Calculated properties

Task: estimate the DFT (r2SCAN) result for vacancy-mediated iridium diffusion in zirconium monocarbide in Fm-3m (substitutional on the Zr site, paired with V_Zr) (remark: not checked against measurements; a lower path may be missing; activation energies built on it missed their lab check).
Answer: migration barrier (in all three dimensions) 5.27 eV and top of the highest hop in which the guest moves (above the lowest guest-vacancy pair) 5.05 eV

Q: What does DFT (PBEsol) give for a single Al adatom at a close-packed step of Ag(100)?
A: The energy at the step's foot relative to the terrace is -0.344 eV.

Task: estimate the harmonic transition-state theory on rev-vdW-DF2 result for SiH<sub>3</sub>Cl* → SiH<sub>2</sub>Cl* + H* on Br-precovered, Si-terminated tetragonal MoSi<sub>2</sub>(112) (6.5 Br/nm²) (surface cell area 1.24 nm²) (remark: this method missed its lab check on clean surfaces' barriers; the surface itself rearranges; the layer has a lower arrangement that the search missed; the barrier may be too high, as the path starts above the reactants' lowest state; the layer rearranges into a higher form than its reference, and a lower one may exist).
Answer: log10 of the forward rate constant in s⁻¹ (200 °C) 1.5, log10 of the forward rate constant in s⁻¹ (300 °C) 3.3 and log10 of the forward rate constant in s⁻¹ (400 °C) 4.5

Task: estimate the r²SCAN+rVV10 result for the Ir/o-ZrO<sub>2</sub>/Ir stack in short circuit ((001)-oriented Pca2_1 film, (110)-oriented metal) (8 cation planes thick, fcc Ir strained to fit the film, abrupt single-domain model, polarization counted from cubic fluorite, polarized from bottom to top, with one O moved from the film's outermost layer into the electrode at the bottom interface, one per 80 Å², neutral cell, planes counted from the interface that the polarization points away from) (remark: not checked against measurements).
Answer: mean cation Bader charge in cation plane 1 2.57 e, mean cation Bader charge in cation plane 2 2.68 e, mean cation Bader charge in cation plane 3 2.68 e, mean cation Bader charge in cation plane 4 2.68 e, mean cation Bader charge in cation plane 5 2.68 e and mean cation Bader charge in cation plane 6 2.68 e

Task: estimate the r²SCAN ΔSCF on r²SCAN+rVV10 geometries result for a surface Zn atom (bonded to 3 O; 1.4 Å below the adsorbate-free surface's top heavy atom) beside intact adsorbed SiH4 on hydroxylated wurtzite ZnO(0001), with 5.6 bridging OH per nm² (coverage 0.92 per nm²) (remark: its lab check passed, but had no case like this; the slab has an unscreened polarization field; the slab's own field lowers the top's lines by roughly 0.2 eV against the substrate's; its calibration, in a metal, may not carry over; at best metastable, as a reacted form is lower; a bond of the surface opens).
Answer: core-level Zn 2p3/2 binding energy (from the vacuum level of the adsorbate-free surface, calibrated to one measured line) 1024.57 eV

Task: estimate the PBEsol on r²SCAN+rVV10 geometries result for the short-circuited IrAl(001)/wz-Ga<sub>0.67</sub>Sc<sub>0.33</sub>N(0001)/IrAl(001) heterostructure with each electrode terminated by its Al plane (thickness 8 cation layers, zigzag-chain ordering of the minority cation, IrAl in the CsCl structure strained to the film's in-plane lattice, single domain, abrupt interfaces) (remark: the same calculation in r2SCAN+rVV10 missed its lab check; includes any change in the interface's bonding).
Answer: change in the electron barrier on polarization switching (pointing away from the electrode minus toward it) -1.13 eV

Task: estimate the r²SCAN with half a core hole result for an O atom (neighbours Ga at 1.85 Å (which has 4 O), Ga at 1.89 Å (4 O), Ga at 1.98 Å (5 O), In at 2.49 Å (6 O); 2.43 Å from the defect) at an O vacancy (charge +2; the missing O was bonded to 1 In, 2 Ga and 1 Zn; nearest metals In at 2.0 Å, Ga at 2.3 Å, Zn at 2.4 Å, Ga at 2.4 Å and In at 2.7 Å) in a-In–Ga–Zn–O with cation ratio In:Ga:Zn = 1:3:2 (1 eV broadening, energies calibrated against the measured ZnO peak) (remark: not checked against measurements; a learned potential made the glass; includes a lasting rearrangement of the glass).
Answer: peak cross-section of the O K-edge absorption (1st of 3 peaks) 1.19 Mb, peak cross-section of the O K-edge absorption (2nd of 3 peaks) 1.19 Mb and peak cross-section of the O K-edge absorption (3rd of 3 peaks) 0.85 Mb

Q: What does TASK give for interstitial O near the a-SiO<sub>2</sub>/a-InGaZnO<sub>4</sub> interface in structure model 2 (host a-SiO<sub>2</sub>, depth from interface 2: 0.4 Å, bonded neighbors: 2 O at q = +2, 1 Si and 2 Zn at q = -2) (remark: one site in one model; includes a wider rearrangement of the stack; the defect moves or rebonds away from this site; not converged with the cell's size; the same calculation in HSE06 missed its lab check)?
A: The effective correlation energy U (charge -1) is 1.05 eV.

Task: estimate the HSE06 + one-dimensional multiphonon theory result for a pair made of aluminum replacing silicon and arsenic replacing silicon in quartz (silicon dioxide) in P3<sub>2</sub>21 (M<sub>tot</sub> = 1 μ_B at q = +1, M<sub>tot</sub> = 0 μ_B at q = 0) (remark: from an extrapolated curve; such values missed their lab check badly, and real capture can be far faster).
Answer: direct multiphonon capture cross-section at 300 K (hole capture at charge 0) 2.9e-15 cm², direct multiphonon capture cross-section at 150 K (hole capture at charge 0) 4e-15 cm², direct multiphonon capture cross-section at 450 K (hole capture at charge 0) 2.5e-15 cm², direct multiphonon capture coefficient at 300 K (hole capture at charge 0) 1.7e-08 cm³/s and activation energy of the capture cross-section near 300 K (hole capture at charge 0) -0.01 eV

Q: What does hybrid DFT (HSE06) give for a pair made of germanium replacing zirconium and scandium replacing zirconium in monoclinic zirconium oxide in P2<sub>1</sub>/c (charge 0, spin 1/2, about C1 symmetry, nucleus: Zr with 7 O at 2.04 to 2.29 Å, 6.73 Å from the atom with the most spin) (remark: a lower, rearranged state exists; the isotropic part is numerically unsure by about 3 MHz; the isotropic part lacks core polarization)?
A: The isotropic ⁹¹Zr hyperfine coupling a is -1.09 MHz.

Q: What does optB88-vdW//rev-vdW-DF2 give for the reaction Ir(cyclo[CCHCHCHCH])(C2H4)2* → Ir(C2H4)2* + cyclo[CCHCHCHCH]* on Ir(100) (remark: the same calculation in rev-vdW-DF2 missed its lab check; an adsorbate's ring lies on the surface, and has nearly left its metal)?
A: The activation barrier from the adsorbed reactant is 0.48 eV.

Q: What does rev-vdW-DF2 give for an ordered monolayer of the amine C10H6F17N (R-NH2 → RNH2*, R = 1H,1H,2H,2H-perfluorodecyl) on bare Ti(0001) (2.25 molecules per nm², 1 per cell) (remark: this kind of calculation missed its lab check; r2SCAN+rVV10's magnetism here may be an artefact; without spin, though the layer may be magnetic)?
A: The monolayer thickness (from the uncoated surface's top atom to the molecules', not counting H) is 11.1 Å.

Task: estimate the harmonic transition-state theory on RPBE//rev-vdW-DF2 result for the reaction Hf(CpH)(NH2)Cl2* → Hf(CpH)Cl2* + NH2* on Hf/N-terminated HfN(100).
Answer: log10 of the forward rate constant in s⁻¹ (200 °C) 4.9, log10 of the forward rate constant in s⁻¹ (300 °C) 6.3, log10 of the forward rate constant in s⁻¹ (400 °C) 7.3 and log10 of the backward rate constant in s⁻¹ (300 °C, per site at unit coverages) 9.6

Q: What does LAK on r²SCAN geometries give for an O atom (bonded to 2 Ga and 1 Zn; 3.43 Å from the defect) at interstitial H (charge -1; as a hydroxyl; nearest metals Ga at 2.2 Å, Zn at 2.5 Å, Ga at 2.5 Å, Ga at 2.7 Å and Ga at 3.1 Å) in a-GaZnO (Ga:Zn = 5:1) (remark: such values missed their lab check; a learned potential made the glass; metals trap two of the electrons; includes a lasting rearrangement of the glass)?
A: The quadrupole coupling C_Q of ¹⁷O is 4.96 MHz.

Task: estimate the hybrid DFT (HSE06) result for an O vacancy with one H 3.1 Å away (charge 0; as a hydroxyl; the missing O was bonded to 1 In and 2 Ga; the metals nearest to the vacant site are Ga at 1.5 Å, Ga at 1.5 Å, Ga at 3.0 Å, In at 3.0 Å and In at 3.4 Å) in a-InGaO (In:Ga = 1:5) (remark: not checked against measurements; a learned potential made the glass).
Answer: energy relative to the mean of the two neighbouring charge states (positive if this form is never stable) 0.95 eV

Q: What does PBEsol on HSE06 geometries give for a pair made of a substitutional aluminum atom and a substitutional oxygen atom in carbon in Fd-3m (charge 0, spin 1/2, about Cs symmetry, nucleus: C with 4 C at 1.53 to 1.54 Å, 3.7 Å from the atom with the most spin, mean of 2 alike)?
A: The isotropic ¹³C hyperfine coupling a is 12.1 MHz, the axial ¹³C hyperfine coupling b (A∥ = a + 2b) is 1.50 MHz and the net spin on the atom (in its Voronoi cell) is 0.011 electrons.

Task: estimate the r²SCAN on r²SCAN+rVV10 geometries result for a surface Co atom (bonded to 9 Co, and to C and Co of the adsorbate; level with the adsorbate-free surface's top heavy atom; one of 3 alike) beside the adsorbed product of the step CCTBA → CO* + C11H10Co2O5* (CCTBA dissociates at its Co-C bond) on bare (0001)-oriented cobalt surface (adsorbed at an areal density of 1.19/nm²) (remark: the product may have lower forms).
Answer: Bader charge of Co (ground state) 0.04 e, Bader charge of Co (with the core hole, counting its charge) -0.06 e, local spin moment of Co (ground state) 1.59 μB, local spin moment of Co (with the core hole) 0.36 μB and range of the initial-state Co 2p3/2 shifts over the like atoms (highest less lowest) 0.11 eV

Task: estimate the HSE06 on r²SCAN geometries result for an In atom (bonded to 5 O; to 7 O without the defect; 3.69 Å from the defect) at interstitial H (charge -1; as a hydroxyl; nearest metals Ga at 2.3 Å, Zn at 2.4 Å, In at 2.7 Å, Zn at 2.8 Å and In at 2.9 Å) in a-In–Ga–Zn–O with cation ratio In:Ga:Zn = 5:1:3 (remark: such values missed their lab check, which had only other elements; a learned potential made the glass; it may ionize in a larger cell; metals trap two of the electrons, and in HSE06 such forms are almost never as stable as charge +1; includes a lasting rearrangement of the glass).
Answer: quadrupole coupling C_Q of ¹¹⁵In -208 MHz

Q: What does LAK on r²SCAN geometries give for an O atom (bonded to 3 In and 1 Ga at 1.98 to 2.28 Å) in a-InGaO (In:Ga = 3:1) (no defects, quench #5) (remark: such values missed their lab check; a learned potential made the glass; the sign means little, as η is near 1)?
A: The quadrupole coupling C_Q of ¹⁷O is -1.46 MHz.

Task: estimate the r²SCAN+rVV10 result for the etch step (*Si)Ge(OH)3 + H2O(g) + H2O(g) → *SiH + Ge(OH)4(g) + H2O(g) (H2O breaking the last Ge-Si back bond, with a second H2O as the proton's relay; once the site has reacted with 2 H2O) on H/Si<sub>0.5</sub>Ge<sub>0.5</sub>(100)-(2×1) at a coverage of one H on each dimer atom (four-coordinate Ge site, Ge-O = 1.78/1.79/1.80 Å and Ge-Si = 2.39 Å in the initial state, 2.39 Å bond dissociates, 1.22 nm² periodic cell) (remark: this method missed its lab check on barriers; a lower path may exist; may include the relief of strain in an etched pit; one random arrangement of the alloy).
Answer: reverse barrier (from the adsorbed products) 1.64 eV

Task: estimate the DFT (r2SCAN) result for an O atom (neighbours Ga at 1.80 Å (which has 4 O), Ga at 1.83 Å (4 O), Zn at 1.94 Å (4 O)) in a-In–Ga–Zn–O with cation ratio In:Ga:Zn = 1:2:1 (no defects, quench #5) (remark: not checked against measurements; a learned potential made the glass).
Answer: initial-state O 1s binding-energy shift (relative to its element's mean in the defect-free film) 0.00 eV

Q: What does r²SCAN on HSE06 geometries give for aluminum replacing germanium in hexagonal germanium oxide (charge 0, spin 1/2, about C1 symmetry, nucleus: Ge with 4 O at 1.72 to 1.82 Å, 1.82 Å from the atom with the most spin) (remark: HSE06, which gave the structure, may spread the hole too far)?
A: The quadrupole coupling eQVzz/h of ⁷³Ge is -31.1 MHz and the net spin on the atom (in its Voronoi cell) is -0.009 electrons.

Q: What does r²SCAN with HSE06 band edges + a hydrogenic model with r²SCAN's band mass give for lithium replacing aluminum in ordered Ga<sub>0.875</sub>Al<sub>0.125</sub>As in F-43m (ordered alloy, at the chemical-potential limit that minimizes the defect formation energy, μ_Li = -1.15 eV and μ_Al = -1.23 eV referenced to the elements) (remark: not checked against measurements)?
A: The formation energy with Fermi level at valence band top (charge 0) is 2.33 eV and the formation energy with Fermi level at valence band top (charge -1) is 2.36 eV.

Q: What does r²SCAN on r²SCAN+rVV10 geometries give for a C atom (in a molecule with no bond to the surface; bonded to H and 2 C; one of 5 alike) of intact adsorbed benzaldehyde on Ru(0001)-(1×1)-H with H in all fcc hollows (adsorbed at an areal density of 0.99/nm²) (remark: a charge-transfer final state, so the main line may lie higher)?
A: The Bader charge of C (with the core hole, counting its charge) is -1.26 e and the adsorbate's gain of Bader electrons with the core hole (which overstates the charge transfer) is 0.66.